clean Si(111)-2×2 with adatoms, reaction H2O(g) → OH* + H* (dissociative adsorption; OH goes to the Si adatom and H to the Si rest atom) at an adatom and the nearest rest atom (bare Si and bare Si), 1.54 nm² cell by transition-state theory on RPBE//r2SCAN+rVV10 (remark: r2SCAN+rVV10 missed its lab check on barriers) => log10 reaction rate (s⁻¹ per free site, from the gas, 1 Torr, 400 °C) 0.7, log10 reaction rate (s⁻¹ per free site, from the gas, 1 Torr, 600 °C) 1.1, log10 reaction rate (s⁻¹ per free site, from the gas, 1 Torr, 800 °C) 1.4, log10 reaction rate (s⁻¹ per free site, from the gas, 1 Torr, 1000 °C) 1.6
hydroxylated (101) face of α-cristobalite (SiO₂) bearing 4.9 Q³ silanols per nm², etch step (*O)TiF3 + HF(g) → *OH + TiF4(g) (HF breaking the last Ti-O back bond; once the site has reacted with 2 HF; Ti in place of the reacting Si atom; the site also has a dative bond to *OH), simulation cell of 1.63 nm² by transition-state theory on r2SCAN+rVV10 (remark: this method missed its lab check on barriers; a higher saddle may lie on the way; the products lie above the transition state) => log10 reaction rate (s⁻¹ per free site, from gas, 1 Torr, 25 °C) -3.1, log10 reaction rate (s⁻¹ per free site, from gas, 1 Torr, 250 °C) -1.0, log10 reaction rate (s⁻¹ per free site, from gas, 1 Torr, 600 °C) 0.1, log10(k/s⁻¹) for barrier crossing from the adsorbed state at 25 °C -2.0, log10(k/s⁻¹) for barrier crossing from the adsorbed state at 250 °C 4.0, log10(k/s⁻¹) for barrier crossing from the adsorbed state at 600 °C 7.1
H-covered 4H-SiC(0001), reaction AlCH3(g) + H* → AlH(CH3)* (insertion in a surface bond) at a surface Si atom, A = 0.98 nm² per surface cell by transition-state theory on r2SCAN+rVV10 (remark: not checked against measurements) => base-10 logarithm of the per-site rate (s⁻¹, per free site) of barrier crossing from the gas at 1 Torr and 1100 °C 1.6, base-10 logarithm of the per-site rate (s⁻¹, per free site) of barrier crossing from the gas at 1 Torr and 1350 °C 1.8, base-10 logarithm of the per-site rate (s⁻¹, per free site) of barrier crossing from the gas at 1 Torr and 1600 °C 2.0
Ge(100)-(2×1), with one Cl on each dimer atom, etch step Cl2(g) → Cl (on its neighbour Ge) + Cl (on the site's own Ge), with the surface's Ge-Ge (the named bond) parted (the first reaction of Cl2 near the Ge-Ge back bond of (*Ge)2GeCl2; once the site has reacted with 1 Cl2), 1.28 nm² cell by transition-state theory on HSE06-D3(BJ)//r2SCAN+rVV10 (remark: r2SCAN+rVV10 missed its lab check on barriers; another bond may react more easily; includes the strain of a crowded layer) => log10 of the rate per empty site in s⁻¹ for gas-phase reactant at 1 Torr crossing the barrier at 25 °C -4.0, log10 of the rate per empty site in s⁻¹ for gas-phase reactant at 1 Torr crossing the barrier at 250 °C -1.1, log10 of the rate per empty site in s⁻¹ for gas-phase reactant at 1 Torr crossing the barrier at 600 °C 0.5, log10(k/s⁻¹) from the adsorbed state at 25 °C 1.9, log10(k/s⁻¹) from the adsorbed state at 250 °C 6.1
β-Si3N4(0001) with 6.0 NH2 and 6.0 NH per nm², etch step (*N)2(*NH)SiF + H2(g) → (*N)2SiHF···*NH2 (H2 adding across the Si-N back bond (to *NH)), 1.50 nm² cell by transition-state theory on ωB97M-V//r2SCAN+rVV10 with a CCSD(T) cluster correction (remark: r2SCAN+rVV10 missed its lab check on barriers) => log10 of the rate per empty site in s⁻¹ for gas-phase reactant at 1 Torr crossing the barrier at 25 °C -45.2, log10 of the rate per empty site in s⁻¹ for gas-phase reactant at 1 Torr crossing the barrier at 250 °C -24.2, log10 of the rate per empty site in s⁻¹ for gas-phase reactant at 1 Torr crossing the barrier at 600 °C -13.0
otherwise H-terminated Si₀.₅Ge₀.₅(001)-(2×1), coherently strained to Si (−2.0% strain), reaction Ge2H6(g) → GeH3* + GeH3* (dissociative adsorption; GeH3 goes to the Si atom and GeH3 to the Ge atom) at the two atoms of one dimer (bare Si and bare Ge), A = 2.36 nm² per surface cell by transition-state theory on HSE06-D3(BJ)//r2SCAN+rVV10 with a ωB97M-V cluster correction (remark: r2SCAN+rVV10 missed its lab check on barriers; a lower path may exist; one random arrangement of the alloy) => base-10 logarithm of the per-site rate (s⁻¹, per free site) of barrier crossing from the gas at 1 Torr and 400 °C -1.0, base-10 logarithm of the per-site rate (s⁻¹, per free site) of barrier crossing from the gas at 1 Torr and 600 °C -0.3, base-10 logarithm of the per-site rate (s⁻¹, per free site) of barrier crossing from the gas at 1 Torr and 800 °C 0.2, base-10 logarithm of the per-site rate (s⁻¹, per free site) of barrier crossing from the gas at 1 Torr and 1000 °C 0.5, log10(k/s⁻¹) from the adsorbed state at 400 °C 5.0, log10(k/s⁻¹) from the adsorbed state at 600 °C 6.8
otherwise clean (101̄0)-oriented GaN surface, reaction NH3(g) + CH3* → NH2* + CH4(g) (exchange with a surface group; the molecule's H atom bonds to the surface group's C atom, and the rest of the molecule stays on the surface) at a surface Al atom next to N, H on an adjacent N, 1.32 nm² surface cell by transition-state theory on HSE06-D3(BJ)//r2SCAN+rVV10 (remark: not checked against measurements) => base-10 logarithm of the per-site rate (s⁻¹, per free site) of barrier crossing from the gas at 1 Torr and 700 °C 3.2, base-10 logarithm of the per-site rate (s⁻¹, per free site) of barrier crossing from the gas at 1 Torr and 900 °C 3.0, base-10 logarithm of the per-site rate (s⁻¹, per free site) of barrier crossing from the gas at 1 Torr and 1100 °C 2.9, log10(k/s⁻¹) from the adsorbed state at 700 °C 6.4, log10(k/s⁻¹) from the adsorbed state at 900 °C 7.5, log10(k/s⁻¹) from the adsorbed state at 1100 °C 8.3
GaN(0001) with H background coverage around the reaction site, reaction GaCH3(g) + NH2* → NH(GaH(CH3))* (insertion in a surface bond) at a surface Ga atom, H-covered to 0.75 monolayer, next to an H-covered Ga, 1.05 nm² periodic surface cell by transition-state theory on HSE06-D3(BJ)//r2SCAN+rVV10 (remark: not checked against measurements; a higher saddle may lie on the way; the surface rearranged as it relaxed) => base-10 logarithm of the per-site rate (s⁻¹, per free site) of barrier crossing from the gas at 1 Torr and 1100 °C 3.4, log10(k/s⁻¹) from the adsorbed state at 700 °C -0.1, log10(k/s⁻¹) from the adsorbed state at 900 °C 2.1, log10(k/s⁻¹) from the adsorbed state at 1100 °C 3.7
fluorinated wurtzite ZnO(0001), with 5.6 bridging F per nm², etch step *ZnF + HF(g) → *ZnF-F + H (on 1 O) (HF splitting its H-F bond), at a site with one O that starts bonded to Zn at 1.93, Zn at 1.93, Zn at 1.93 and Zn at 1.98 Å, 1.08 nm² cell by transition-state theory on r2SCAN+rVV10 (remark: not checked against measurements; a barrierless path may exist; the polar slab has an unscreened field) => log10 reaction rate (s⁻¹ per free site, from gas, 1 Torr, 250 °C) 1.7, log10 reaction rate (s⁻¹ per free site, from gas, 1 Torr, 600 °C) 2.1, log10(k/s⁻¹) for barrier crossing from the adsorbed state at 25 °C -6.0, log10(k/s⁻¹) for barrier crossing from the adsorbed state at 250 °C 2.2, log10(k/s⁻¹) for barrier crossing from the adsorbed state at 600 °C 6.6
Cl-terminated Si₀.₇₅Ge₀.₂₅(001)-(2×1), pseudomorphically strained to Si (−1.0%), reaction SiH4(g) + Cl* → H* + SiH3Cl(g) (exchange with a surface group; the two bonds swap partners) at a surface Si atom, A = 2.36 nm² per surface cell by transition-state theory on RPBE//r2SCAN+rVV10 (remark: not checked against measurements; one random arrangement of the alloy) => base-10 logarithm of the per-site rate (s⁻¹, per free site) of barrier crossing from the gas at 1 Torr and 400 °C -13.3, base-10 logarithm of the per-site rate (s⁻¹, per free site) of barrier crossing from the gas at 1 Torr and 600 °C -9.5, base-10 logarithm of the per-site rate (s⁻¹, per free site) of barrier crossing from the gas at 1 Torr and 800 °C -7.1, base-10 logarithm of the per-site rate (s⁻¹, per free site) of barrier crossing from the gas at 1 Torr and 1000 °C -5.4
clean 2×1 surface of pseudomorphic Ge₀.₈₇₅Sn₀.₁₂₅(001) with the Ge in-plane lattice parameter (in-plane strain −1.9%), reaction Si2H6(g) → Si2H5* + H* (dissociative adsorption) at the two atoms of one dimer (bare Ge and bare Ge), A = 2.56 nm² per surface cell by transition-state theory on r2SCAN+rVV10 (remark: this method missed its lab check on barriers; one random arrangement of the alloy) => base-10 logarithm of the per-site rate (s⁻¹, per free site) of barrier crossing from the gas at 1 Torr and 300 °C 1.8, base-10 logarithm of the per-site rate (s⁻¹, per free site) of barrier crossing from the gas at 1 Torr and 400 °C 1.8, base-10 logarithm of the per-site rate (s⁻¹, per free site) of barrier crossing from the gas at 1 Torr and 500 °C 1.8, log10(k/s⁻¹) from the adsorbed state at 300 °C 8.1, log10(k/s⁻¹) from the adsorbed state at 400 °C 8.7, log10(k/s⁻¹) from the adsorbed state at 500 °C 9.1
clean TiN(100), reaction Si2H6 → SiH3* + SiH3* (dissociative adsorption), A = 1.16 nm² per surface cell by transition-state theory on rev-vdW-DF2//r2SCAN+rVV10 (remark: r2SCAN+rVV10 missed its lab check on barriers) => base-10 logarithm of the per-site rate (s⁻¹, per free site) of barrier crossing from the gas at 1 Torr and 300 °C 4.6, base-10 logarithm of the per-site rate (s⁻¹, per free site) of barrier crossing from the gas at 1 Torr and 400 °C 4.0, log10(k/s⁻¹) from the adsorbed state at 100 °C 8.8, log10(k/s⁻¹) from the adsorbed state at 200 °C 9.6, log10(k/s⁻¹) from the adsorbed state at 300 °C 10.1, log10(k/s⁻¹) from the adsorbed state at 400 °C 10.4
InN(0001) with H background coverage around the reaction site, reaction H2(g) + CH3* → H* + CH4(g) (exchange with a surface group; the molecule's H atom bonds to the surface group's C atom, and the rest of the molecule stays on the surface) at a surface In atom, H-covered to 0.75 monolayer, next to an H-covered In, 1.30 nm² periodic surface cell by transition-state theory on r2SCAN+rVV10 (remark: not checked against measurements) => base-10 logarithm of the per-site rate (s⁻¹, per free site) of barrier crossing from the gas at 1 Torr and 400 °C -2.4, base-10 logarithm of the per-site rate (s⁻¹, per free site) of barrier crossing from the gas at 1 Torr and 550 °C -1.4, base-10 logarithm of the per-site rate (s⁻¹, per free site) of barrier crossing from the gas at 1 Torr and 700 °C -0.8
AlN(10-10), with one NH2 on each top Al and one H on each top N, reaction N-AlMe(OiPr)* + N → N-AlMe(OCMe2)* + NH (hydrogen abstraction by a radical; following N-H* + AlMe2(OiPr) → N-AlMe(OiPr)* + CH4; the grafted Al is bonded to one N and one NH2 of the surface), 0.93 nm² cell by transition-state theory on r2SCAN+rVV10 (remark: not checked against measurements) => log10 reaction rate (s⁻¹ per free site, from the gas, 1 Torr, 100 °C) 3.7, log10 reaction rate (s⁻¹ per free site, from the gas, 1 Torr, 200 °C) 4.1, log10 reaction rate (s⁻¹ per free site, from the gas, 1 Torr, 300 °C) 4.3, log10 reaction rate (s⁻¹ per free site, from the gas, 1 Torr, 400 °C) 4.5, log10(k/s⁻¹) from the adsorbed state at 100 °C 9.8
clean surface of amorphous HfO₂, etch step CCl4(g) → CCl3 (near the surface, with no covalent bond to it) + Cl (on 1 Hf), where the CCl3 is held as a cation (CCl4 breaking its C-Cl bond), surface area of 1.19 nm² per cell by transition-state theory on r2SCAN+rVV10 (remark: not checked against measurements; one patch of a glass that a learned potential made) => log10 of the rate per empty site in s⁻¹ for gas-phase reactant at 1 Torr crossing the barrier at 600 °C 3.9, log10(k/s⁻¹) from the adsorbed state at 25 °C 4.5, log10(k/s⁻¹) from the adsorbed state at 250 °C 8.1, log10(k/s⁻¹) from the adsorbed state at 600 °C 10.0
OH-terminated β-Ga₂O₃(010) with 5.8 terminal OH/nm² plus 5.8 bridging OH/nm², reaction (O)2GaEt* + H2O → (O)2Ga(OH)* + C2H6 (co-reactant's ligand exchange; following O-H* + GaEt3 → O-GaEt2* + C2H6 and then O-H* + O-GaEt2* → (O)2GaEt* + C2H6; the grafted Ga is bonded to two O and two OH of the surface), A = 1.37 nm² per surface cell by transition-state theory on HSE06-D3(BJ)//r2SCAN+rVV10 (remark: r2SCAN+rVV10 missed its lab check on barriers; a higher saddle may lie on the way; the barrier may be largely the molecule's release from another site) => base-10 logarithm of the per-site rate (s⁻¹, per free site) of barrier crossing from the gas at 1 Torr and 200 °C -2.7, base-10 logarithm of the per-site rate (s⁻¹, per free site) of barrier crossing from the gas at 1 Torr and 300 °C -2.0, base-10 logarithm of the per-site rate (s⁻¹, per free site) of barrier crossing from the gas at 1 Torr and 400 °C -1.5, log10(k/s⁻¹) from the adsorbed state at 100 °C -5.5, log10(k/s⁻¹) from the adsorbed state at 200 °C -1.7, log10(k/s⁻¹) from the adsorbed state at 300 °C 0.8
otherwise H-covered diamond(001)-2×1, reaction H(g) + CH3* → CH2* + H2(g) (abstraction by a radical) at a surface C atom, a neighbouring C bears H, 1.01 nm² cell by transition-state theory on RPBE//r2SCAN+rVV10 (remark: r2SCAN+rVV10 missed its lab check on barriers) => base-10 logarithm of the per-site rate (s⁻¹, per free site) of barrier crossing from the gas at 1 Torr and 700 °C 4.1, base-10 logarithm of the per-site rate (s⁻¹, per free site) of barrier crossing from the gas at 1 Torr and 900 °C 4.3, base-10 logarithm of the per-site rate (s⁻¹, per free site) of barrier crossing from the gas at 1 Torr and 1100 °C 4.5
clean RuAl(110), etch step HF(g) → F (on 1 Al) + H (on 1 Al and 2 Ru) (HF breaking its H-F bond), surface area of 1.00 nm² per cell by transition-state theory on rev-vdW-DF2//r2SCAN+rVV10 (remark: not checked against measurements; its electronic state is in doubt; r2SCAN+rVV10's magnetism here may be an artefact) => log10 of the rate per empty site in s⁻¹ for gas-phase reactant at 1 Torr crossing the barrier at 250 °C 4.6, log10 of the rate per empty site in s⁻¹ for gas-phase reactant at 1 Torr crossing the barrier at 600 °C 4.2, log10(k/s⁻¹) from the adsorbed state at 25 °C 10.7, log10(k/s⁻¹) from the adsorbed state at 250 °C 11.3